With PBEsol, we obtain for the (110) facet of NbRhSb (F-43m) (10.9 Å thick) a density of electronic states g(E) within roughly 0.2 eV on either side of the Fermi level of 0.793 states/eV per atom, a DOS spin polarization near EF of 12.26 % and a largest single-site spin moment (m_max) of 0.080 Bohr magnetons.
With r2SCAN, we obtain for the (100) facet of Pt3Cu4 (I4/mmm) (5.5 Å thick) a density of electronic states g(E) within roughly 0.2 eV on either side of the Fermi level of 0.681 states/eV per atom.
Calculations on MgPt5Zn4 (P4/mmm) with LDA yield a density of electronic states g(E) within roughly 0.2 eV on either side of the Fermi level of 0.213 states/eV per atom.
Calculations on the (110) facet of BaPdP (I4_1md) (12.4 Å thick) with r2SCAN yield a density of electronic states g(E) within roughly 0.2 eV on either side of the Fermi level of 0.533 states/eV per atom.